First-principles data

| compound | space group | case | method | remark | result |
|---|---|---|---|---|---|
| FHHgO | P212121 | n-type carriers | r2SCAN+SOC | - | Seebeck coefficient at 300 K (doping 1e+18 per cm³) -430 μV/K; Seebeck coefficient at 300 K (doping 1e+19 per cm³) -237 μV/K; Seebeck coefficient at 300 K (doping 1e+20 per cm³) -81 μV/K |
| BaSn2Sr3 | Pmc21 | - | r²SCAN | - | largest shear thickness coupling k2 0.4 %; largest clamped film e31f 0.17 C/m²; largest harvesting figure 0.12 GPa |
| anti-Ruddlesden–Popper As2Ba4O | - | positive charge carriers (holes) | r2SCAN+SOC | The undoped crystal's own electrons and holes change the coefficient by 10 μV/K or more up to 10¹⁸ per cm³ at 900 K, and the second set's often at heavier doping and lower temperature too. Those values hang on the gap, and on giving electrons and holes the same relaxation time. r2SCAN usually makes a gap too narrow. HSE06 gives these bands a gap of 1.13 eV | highest power factor over relaxation time (with a coefficient of at least 100 microvolt per K, 300 K) 3.6 ×10¹⁰ W/(m K² s) |
| Ag2F8Sr | I422 | n-type carriers | HSE06+SOC | - | Seebeck coefficient at 900 K (doping 1e+18 per cm³) -824 μV/K; Seebeck coefficient at 900 K (doping 1e+19 per cm³) -625 μV/K; Seebeck coefficient at 900 K (doping 1e+20 per cm³) -427 μV/K; Seebeck coefficient at 900 K (doping 1e+21 per cm³) -228 μV/K |
| N2SiSr | P21/c | positive charge carriers (holes) | r2SCAN+SOC | - | highest power factor over relaxation time (with a coefficient of at least 100 microvolt per K, 300 K) 10 ×10¹⁰ W/(m K² s) |
| AgSTl | Pnma | positive charge carriers (holes) | HSE06+SOC | - | Seebeck coefficient at 600 K (doping 1e+18 per cm³) 584 μV/K; Seebeck coefficient at 600 K (doping 1e+19 per cm³) 387 μV/K; Seebeck coefficient at 600 K (doping 1e+20 per cm³) 201 μV/K; Seebeck coefficient at 600 K (doping 1e+21 per cm³) 85 μV/K |
| Pb3GeO5 | P21 | - | r²SCAN | - | static dielectric constant 19.1 |
| MgBeO2 | Pna21 | at 600 K | r²SCAN | - | lattice thermal conductivity (a) 9.6 W/(m K); lattice thermal conductivity (b) 11 W/(m K); lattice thermal conductivity (c) 12 W/(m K) |
| BaCu2S2 | I4/mmm | - | r²SCAN | without LO-TO splitting | highest zone-center phonon 296 cm⁻¹ |
| Ge3SeTe2 | P-3m1 | positive charge carriers (holes) | r2SCAN+SOC | The undoped crystal's own electrons and holes change the coefficient by 10 μV/K or more up to 10¹⁸ per cm³ at 300 K, up to 10¹⁹ at 600 K and up to 10²⁰ at 900 K, and the second set's often at heavier doping and lower temperature too. Those values hang on the gap, and on giving electrons and holes the same relaxation time. r2SCAN usually makes a gap too narrow. HSE06 gives these bands a gap of 0.29 eV | highest power factor over relaxation time (300 K) 54 ×10¹⁰ W/(m K² s); highest power factor over relaxation time (600 K) 120 ×10¹⁰ W/(m K² s); highest power factor over relaxation time (900 K) 190 ×10¹⁰ W/(m K² s) |
| IrLiSn4 | I4/mcm | n-type carriers | HSE06+SOC | - | Seebeck coefficient at 300 K (doping 1e+18 per cm³) -21 μV/K; Seebeck coefficient at 300 K (doping 1e+19 per cm³) -21 μV/K; Seebeck coefficient at 300 K (doping 1e+20 per cm³) -25 μV/K; Seebeck coefficient at 300 K (doping 1e+21 per cm³) -23 μV/K |
| Cd3SeTe2 | Cc | - | r2SCAN+SOC | The undoped crystal's own electrons and holes change the coefficient by 10 μV/K or more up to 10¹⁸ per cm³ at 900 K, and the second set's often at heavier doping and lower temperature too. Those values hang on the gap, and on giving electrons and holes the same relaxation time. r2SCAN usually makes a gap too narrow. HSE06 gives these bands a gap of 1.23 eV | undoped conductivity over relaxation time (best conducting, 600 K) 0.00063 ×10¹⁸ per Ω m s; undoped conductivity over relaxation time (best conducting, 900 K) 0.021 ×10¹⁸ per Ω m s; undoped conductivity over relaxation time (second, 600 K) 0.00061 ×10¹⁸ per Ω m s; undoped conductivity over relaxation time (second, 900 K) 0.020 ×10¹⁸ per Ω m s; undoped conductivity over relaxation time (third, 600 K) 0.00061 ×10¹⁸ per Ω m s; undoped conductivity over relaxation time (third, 900 K) 0.020 ×10¹⁸ per Ω m s |